Relaxed structures from a DFT study of interstitial H near the interface of Si3N4 on Si(111)

They can include metastable forms and reference structures, such as a clean host or a free molecule. Learned potentials proposed many of the starting structures, and made any amorphous part.

A periodic cell (H51N166Si344, charge -1), relaxed in HSE06:
561
Lattice="11.5491 13.3358 0 -11.5491 13.3358 0 -0.9832 0.6514 26.3475" pbc="T T T"
Si -4.295 20.007 0.221
Si 1.615 3.402 0.5
Si -4.121 6.508 0.454
Si -0.412 6.69 0.466
Si 1.606 16.733 0.487
Si -0.443 20.014 0.457
Si 3.592 6.917 0.583
Si 3.6 20.264 0.563
Si -5.866 10.212 0.714
Si 1.79 10.184 0.657
Si -0.319 13.658 0.726
Si 11.228 13.666 0.738
Si 5.283 16.94 0.71
Si -6.259 16.979 0.703
Si 1.767 23.522 0.657
Si 5.725 10.202 0.756
Si -8.055 13.541 0.776
Si 3.496 13.533 0.78
Si -2.227 10.244 0.929
Si -2.201 3.392 0.999
Si -2.197 16.76 0.97
Si -2.25 23.576 0.984
Si -4.061 13.537 1.145
Si 1.63 5.698 1.196
Si 7.49 13.523 1.157
Si 1.622 19.037 1.168
Si -0.23 9.006 1.257
Si -0.247 22.335 1.261
Si -4.074 8.859 1.389
Si -7.871 9.109 1.448
Si 3.697 9.105 1.453
Si -9.97 12.408 1.492
Si -6.08 12.415 1.546
Si 1.578 12.403 1.491
Si -6.087 19.145 1.527
Si -2.345 19.068 1.482
Si 5.438 19.107 1.523
Si -2.227 5.672 1.591
Si 7.48 8.87 1.551
Si 5.465 12.408 1.552
Si -8.046 15.744 1.564
Si 3.482 15.734 1.567
Si -4.276 15.835 1.585
Si 7.267 15.818 1.609
Si -0.215 2.429 1.719
Si -0.232 15.764 1.702
Si -2.115 12.435 1.794
Si 9.446 12.438 1.804
Si 1.665 5.706 3.674
Si -0.223 9.027 3.715
Si 1.656 19.043 3.653
Si -0.232 22.362 3.718
Si -4.101 8.994 3.791
Si 3.641 9.069 3.815
Si -2.231 19.087 3.838
Si 3.632 22.403 3.811
Si -2.2 5.726 3.93
Si 7.456 9.062 3.89
Si -9.92 12.412 3.864
Si -6.065 12.426 3.886
Si 1.631 12.413 3.862
Si 5.484 12.431 3.896
Si -7.99 15.748 3.91
Si 3.552 15.745 3.913
Si -4.161 15.782 3.926
Si 7.387 15.77 3.947
Si -6.038 19.11 3.882
Si 5.505 19.098 3.886
Si -0.242 2.402 4.029
Si -0.249 15.743 4.011
Si -2.122 12.408 4.075
Si 9.428 12.417 4.088
Si 1.697 7.923 4.537
Si 1.688 21.255 4.531
Si 3.572 4.645 4.634
Si -2.149 7.964 4.619
Si -7.977 11.287 4.608
Si -4.125 11.264 4.595
Si 3.572 11.288 4.614
Si -0.268 18.001 4.614
Si 3.555 17.976 4.627
Si -2.153 21.298 4.631
Si -0.232 4.648 4.658
Si -6.027 7.97 4.674
Si 5.53 7.98 4.696
Si -0.216 11.225 4.681
Si 7.423 11.305 4.66
Si -9.873 14.612 4.742
Si -6.058 14.645 4.699
Si 1.664 14.614 4.738
Si 5.481 14.644 4.711
Si -2.219 14.661 4.736
Si -4.128 17.99 4.697
Si 7.414 17.977 4.713
Si -0.217 24.56 4.686
Si 9.336 14.662 4.755
Si 1.691 7.923 6.932
Si 1.689 21.256 6.926
Si -0.26 4.623 7.024
Si 3.583 4.616 7.021
Si -6.037 7.968 7.027
Si -2.172 7.953 6.984
Si 5.507 7.969 7.041
Si -7.962 11.287 6.952
Si -4.139 11.29 6.969
Si -0.236 11.283 7.021
Si 3.588 11.289 6.957
Si 7.41 11.317 7.014
Si -4.107 17.969 7.042
Si -0.269 17.964 6.99
Si 3.58 17.952 7.015
Si -2.166 21.283 6.99
Si -0.237 24.619 7.025
Si -4.112 4.629 7.057
Si -9.874 14.622 7.088
Si -6.038 14.639 7.05
Si -2.214 14.635 7.086
Si 1.673 14.623 7.084
Si 5.508 14.641 7.062
Si 9.336 14.637 7.103
Si -2.198 10.188 7.709
Si 1.688 10.156 7.72
Si -2.199 23.522 7.714
Si 1.688 23.49 7.715
Si -0.235 6.841 7.761
Si 3.6 6.822 7.811
Si -4.114 6.854 7.791
Si -6.052 10.199 7.795
Si 5.496 10.203 7.809
Si -11.812 13.526 7.842
Si -7.939 13.484 7.794
Si -0.266 13.527 7.836
Si 3.605 13.486 7.799
Si 1.642 16.865 7.836
Si -4.113 20.19 7.793
Si -0.233 20.171 7.763
Si 3.601 20.159 7.8
Si -2.192 3.515 7.87
Si 1.653 3.524 7.852
Si -4.143 13.503 7.859
Si 7.404 13.52 7.892
Si -6.017 16.864 7.854
Si -2.192 16.851 7.856
Si 5.523 16.864 7.862
Si -2.202 10.187 10.032
Si 1.685 10.187 10.042
Si -2.201 23.522 10.035
Si 1.686 23.521 10.038
Si -4.136 6.837 10.14
Si -0.236 6.826 10.109
Si -7.922 13.472 10.127
Si 3.625 13.474 10.132
Si -4.136 20.171 10.14
Si -0.232 20.158 10.108
Si -2.207 3.487 10.248
Si 1.641 3.526 10.229
Si 3.62 6.791 10.178
Si -6.056 10.196 10.159
Si 5.49 10.198 10.17
Si -11.807 13.559 10.213
Si -0.258 13.56 10.208
Si -2.205 16.821 10.235
Si -5.983 16.856 10.242
Si 1.638 16.864 10.218
Si 5.562 16.856 10.249
Si 3.622 20.128 10.169
Si -4.151 13.491 10.253
Si 7.396 13.501 10.277
Si -0.256 9.086 10.716
Si -0.254 22.419 10.714
Si -7.992 9.032 10.834
Si 3.555 9.032 10.842
Si -4.105 9.073 10.836
Si -7.939 15.704 10.831
Si 3.605 15.705 10.833
Si -4.105 22.408 10.838
Si -2.195 5.748 10.875
Si -9.858 12.401 10.873
Si -2.177 12.375 10.88
Si 1.69 12.403 10.877
Si 9.371 12.375 10.885
Si -2.194 19.08 10.87
Si 1.679 5.761 11.017
Si 1.682 19.096 11.014
Si -0.281 2.449 11.124
Si -6.078 12.37 11.107
Si 5.469 12.372 11.118
Si -0.28 15.785 11.119
Si -6 19.067 11.11
Si 5.546 19.069 11.109
Si -4.104 15.691 11.157
Si 7.442 15.699 11.175
Si -0.287 9.085 13.004
Si -0.286 22.42 13.001
Si -7.945 15.696 13.128
Si 3.603 15.696 13.133
Si 3.469 22.386 13.148
Si -2.199 5.807 13.194
Si 3.467 9.049 13.154
Si -4.157 9.086 13.153
Si -2.172 12.347 13.202
Si 9.375 12.348 13.207
Si -9.883 12.455 13.209
Si 1.666 12.457 13.214
Si -2.196 19.141 13.189
Si -4.157 22.421 13.155
Si 1.768 5.808 13.405
Si 1.771 19.144 13.402
Si -6.154 12.326 13.544
Si -0.301 2.572 13.562
Si 5.394 12.326 13.553
Si -4.08 15.643 13.634
Si 7.466 15.648 13.647
Si -0.299 15.909 13.559
Si -5.953 19.075 13.557
Si 5.593 19.076 13.556
Si -2.19 8.049 13.877
Si -0.203 11.258 13.89
Si -2.189 21.382 13.873
Si -0.204 24.594 13.888
Si -6.119 8.098 13.997
Si 5.431 8.097 14
Si -4.104 11.254 14.009
Si 7.444 11.252 14.015
Si -9.88 14.705 14.026
Si 1.669 14.708 14.033
Si 1.52 8.067 14.076
Si -7.904 17.822 14.089
Si 3.644 17.822 14.093
Si 1.522 21.404 14.071
Si -0.259 5.037 14.21
Si -8.163 11.125 14.171
Si 3.385 11.124 14.176
Si -0.257 18.373 14.206
Si -3.915 4.656 14.345
Si -2.017 14.4 14.296
Si 9.53 14.401 14.301
Si -6.227 14.557 14.334
Si 5.32 14.557 14.343
Si -3.909 17.987 14.338
H -3.924 11.059 15.479
H 7.626 11.057 15.485
N -1.879 8.221 15.595
N -6.165 8.711 15.616
N 5.384 8.71 15.62
N 0.147 11.225 15.627
N -1.873 21.555 15.59
N 0.146 24.562 15.625
N -9.583 14.781 15.732
N 1.965 14.788 15.74
N -8.011 17.213 15.689
N 3.539 17.215 15.695
N -0.553 5.872 15.822
N 1.027 8.434 15.795
N -8.55 10.456 15.811
N 2.997 10.454 15.815
H -4.434 15.452 15.794
H 7.107 15.465 15.805
N -0.547 19.207 15.819
N 1.032 21.771 15.79
N -1.708 13.578 15.854
N 9.839 13.58 15.86
N -3.454 4.796 16.037
H -2.185 9.113 15.968
N -3.44 18.117 16.028
H -2.181 22.447 15.963
N -6.758 14.574 16.063
N 4.789 14.573 16.072
H -5.403 8.381 16.203
H 6.147 8.383 16.206
Si -0.432 7.617 16.313
Si 1.324 10.107 16.321
Si -8.198 15.576 16.304
Si 3.351 15.579 16.312
Si -0.426 20.952 16.308
Si 1.326 23.445 16.317
H -10.014 14.12 16.38
H 1.536 14.122 16.386
Si -1.833 5.006 16.648
Si -7.249 9.575 16.626
Si 4.299 9.574 16.63
Si -1.823 18.336 16.648
H -0.293 3.185 16.684
Si -0.588 12.394 16.664
H -0.268 16.526 16.685
Si -0.588 25.731 16.663
N -4.367 15.554 16.805
N 7.17 15.569 16.815
N -1.267 3.39 16.867
N -1.242 16.726 16.874
Si -2.79 13.362 17.196
Si 8.762 13.361 17.204
N -4.508 13.002 17.271
N 7.042 13.007 17.275
Si -4.421 17.249 17.255
Si 7.114 17.264 17.265
Si -7.506 17.717 17.279
Si 4.038 17.724 17.284
Si -5.6 14.479 17.374
Si 5.949 14.482 17.384
H 3.239 7.623 17.512
H -3.361 7.886 17.54
N -5.898 17.915 17.494
N 5.643 17.938 17.507
H 3.239 20.96 17.513
H -3.354 21.229 17.529
H -8.033 12.416 17.575
H 3.518 12.414 17.581
H 2.022 5.435 17.661
N -6.33 10.568 17.681
N 5.219 10.567 17.684
N -1.886 11.903 17.66
N 0.647 13.049 17.735
N -10.901 13.053 17.731
H 2.012 18.763 17.677
N -1.882 25.243 17.668
N 3.663 8.502 17.791
N 3.667 21.839 17.79
N -8.285 16.202 17.885
N 3.271 16.207 17.895
N 2.958 5.523 18.035
N -0.707 8.156 18.044
N 0.991 10.398 18.022
Si -4.935 11.498 18.043
Si 6.614 11.5 18.044
N 2.951 18.863 18.04
N -0.702 21.493 18.037
N 0.994 23.737 18.017
N -1.98 5.813 18.162
H -11.249 13.879 18.21
H 0.301 13.876 18.215
N -1.977 19.151 18.157
Si -1.903 2.709 18.296
Si -1.879 16.036 18.297
Si -2.272 7.439 18.4
N -2.154 14.364 18.432
N 9.387 14.371 18.441
Si -2.268 20.777 18.391
N -3.698 10.354 18.53
N 7.852 10.357 18.528
N 3.22 12.148 18.512
N -8.33 12.151 18.507
N -3.372 3.609 18.646
N -3.352 16.935 18.633
Si -9.995 11.933 18.709
Si 1.555 11.93 18.713
H -1.514 5.365 18.942
Si 0.089 9.336 19.04
N -6.414 14.76 19.009
N 5.138 14.759 19.023
H -1.544 18.697 18.952
Si 0.092 22.673 19.034
Si -2.306 11.209 19.135
Si -2.306 24.546 19.141
H 0.143 3.515 19.172
Si 4.453 11.149 19.185
Si -7.097 11.152 19.178
H 0.158 16.834 19.185
Si -7.105 8.38 19.299
Si 4.441 8.377 19.3
N -0.598 2.885 19.443
N -5.415 8.108 19.375
Si -7.782 15.886 19.447
N -0.575 16.191 19.45
N -5.416 21.44 19.364
N -5.662 12.058 19.486
N 5.888 12.059 19.486
H -4.215 14.409 19.532
H 7.332 14.411 19.547
Si 3.775 15.887 19.457
Si 3.088 5.57 19.746
Si -4.2 9.248 19.68
Si 3.091 18.911 19.75
Si -4.202 22.581 19.673
Si -2.858 13.994 19.938
H -9.908 15.075 19.926
H 1.652 15.077 19.93
N -3.07 7.776 19.998
N -1.203 10.153 20.004
Si 8.689 13.995 19.95
N -3.067 21.111 19.985
N -1.198 23.487 19.999
N 3.711 7.121 20.148
N 3.717 20.461 20.148
Si -3.757 4.167 20.181
Si -5.964 13.577 20.166
Si 5.587 13.572 20.179
Si -3.735 17.499 20.167
N -4.935 5.409 20.302
N -7.421 9.811 20.263
N 4.125 9.805 20.266
N -2.958 12.32 20.308
N 8.593 12.319 20.317
N -7.471 17.487 20.255
N 4.074 17.493 20.274
N -4.921 18.735 20.275
N 1.19 22.333 20.347
N 1.184 8.992 20.354
N -10.04 11.962 20.442
N 1.514 11.956 20.447
N 1.534 6.099 20.534
Si -4.716 7.01 20.478
N -9.102 15.317 20.495
N 2.461 15.304 20.5
N 1.543 19.438 20.535
Si -4.71 20.338 20.46
Si 2.207 7.681 20.834
H -2.467 7.882 20.818
Si 2.21 21.023 20.828
H -2.468 21.217 20.809
N -2.266 4.514 20.939
N -2.232 17.844 20.91
Si -1.176 3.15 21.016
Si -1.16 16.466 21.024
N -4.344 9.93 21.215
N 7.206 9.922 21.209
N -2.372 15.132 21.152
N 9.172 15.144 21.16
N -4.757 16.559 21.214
N 6.773 16.563 21.234
Si -6.026 17.732 21.204
Si 5.512 17.743 21.231
N 4.383 12.937 21.274
N -7.177 12.961 21.261
Si 1.363 10.476 21.373
Si 1.367 23.817 21.37
Si -8.78 12.513 21.617
Si 2.777 12.499 21.624
N -4.972 13.98 21.559
N 6.578 13.976 21.574
Si -3.812 11.546 21.708
Si 7.744 11.528 21.717
N 0.328 3.913 21.787
Si -1.338 10.102 21.783
N 0.369 17.236 21.786
Si -1.326 23.423 21.778
Si 0.658 5.572 21.897
Si 0.692 18.897 21.906
Si -7.779 9.648 22.03
Si 3.769 9.636 22.038
Si -3.928 15.284 21.966
Si 7.613 15.288 21.978
N -5.015 7.352 22.149
N -5.01 20.672 22.127
Si -9.465 15.299 22.211
Si 2.095 15.288 22.213
N -8.802 10.937 22.331
N 2.741 10.923 22.338
N 2.721 8.251 22.382
N 2.727 21.602 22.373
Si -2.117 5.036 22.527
N -0.846 6.211 22.515
Si -4.943 8.975 22.547
N 0.146 10.435 22.517
Si -2.088 18.358 22.5
N -0.811 19.524 22.521
Si -4.945 22.292 22.537
N 0.155 23.765 22.517
N -2.43 11.17 22.596
Si -6.058 13.14 22.567
Si 5.503 13.118 22.581
N -2.419 24.484 22.593
N -1.921 22.016 22.739
N -1.944 8.701 22.755
N -9.119 13.679 22.769
N 2.446 13.669 22.773
N -6.347 18.297 22.84
N 5.197 18.316 22.876
N -5.021 11.888 22.998
N 6.543 11.871 23.015
H 2.58 5.464 23.131
N 5.088 9.549 23.051
N -6.468 9.55 23.062
H 2.637 18.836 23.104
N 0.623 15.244 23.191
N -10.936 15.269 23.196
N -8.208 16.029 23.249
N -3.488 5.508 23.325
N 1.664 5.878 23.284
N 3.35 16.021 23.256
N -3.459 18.82 23.279
N 1.713 19.222 23.28
N -1.593 3.613 23.405
Si -5.085 6.109 23.393
N -1.581 16.905 23.353
Si -5.065 19.408 23.36
Si 0.107 3.535 23.495
Si 0.118 16.846 23.482
Si -1.073 7.478 23.649
Si -1.058 20.795 23.647
N -3.726 15.221 23.662
N 7.818 15.239 23.674
Si 1.961 7.536 23.783
Si -2.645 9.928 23.787
Si 1.978 20.882 23.773
Si -2.637 23.232 23.775
N -6.58 13.911 24.007
N 4.978 13.898 24.017
Si -8.245 14.418 24.029
Si 3.314 14.405 24.035
Si -7.139 17.19 23.996
Si 4.406 17.181 24.011
N 0.414 8.21 24.128
N -4.262 9.538 24.078
Si 5.959 10.623 24.085
Si -5.605 10.656 24.067
N 0.429 21.538 24.129
N -4.248 22.843 24.059
Si 0.186 9.944 24.177
Si 0.184 23.272 24.178
Si -2.417 2.671 24.593
Si -5.181 14.864 24.558
Si 6.367 14.856 24.569
Si -2.403 15.988 24.571
N -1.382 10.17 24.906
Si 0.603 15.042 24.9
Si -10.952 15.061 24.905
N -5.931 16.323 24.867
N 5.61 16.314 24.887
N -1.386 23.479 24.904
Si -3.191 5.703 25.007
H 3.892 7.895 25.027
H -9.541 11.198 24.967
H 2.033 11.164 24.971
Si -3.19 19.008 24.976
H 3.901 21.327 24.97
N -1.867 6.876 25.13
N -4.813 19.678 25.098
N -1.864 20.196 25.111
N 0.636 3.5 25.168
N -4.812 6.453 25.155
N 2.922 7.625 25.188
H -6.593 12.256 25.217
N 0.636 16.823 25.155
H -5.256 17.005 25.208
H 6.293 16.986 25.23
N 2.964 20.995 25.171
N 1.129 10.825 25.268
H -1.418 11.096 25.311
H 5.006 12.229 25.252
N -1.177 14.793 25.343
H -8.162 18.913 25.306
H 3.377 18.898 25.321
N 1.118 24.163 25.27
H -1.441 24.397 25.326
N -1.188 1.482 25.357
N 5.109 11.227 25.411
N -6.483 11.254 25.378
N -9.38 14.338 25.386
N 2.176 14.33 25.388
N -7.665 18.033 25.381
N 3.888 18.027 25.396
N -3.003 4.039 25.598
H -3.893 13.312 25.61
H 7.663 13.312 25.623
N -2.964 17.348 25.571
H 5.446 8.276 25.715
H -3.404 11.275 25.838
H 8.109 11.228 25.882
N -4.48 14.095 25.862
N 7.08 14.1 25.874
